Simulation summary

Formula & Case & Theory & Se-H distance (center to ligand) [Å] & Se-N distance [Å] & H-Se-N angle [degrees] \\
\hline
gaseous SeH(NEt2) & name: (diethylamido)hydridoselenium & ωB97X-D3(BJ) & 1.485 & 1.838 & 98 \\
gaseous SeH(hmds)⁻ & doublet, anion of: (bis(trimethylsilyl)amido)hydridoselenium & ωB97X-D3(BJ) & 1.463 & 2.586 & 82 \\
gaseous SeH(NHtBu) & name: (tert-butylamido)hydridoselenium & ωB97X-D3(BJ) & 1.481 & 1.831 & 101 \\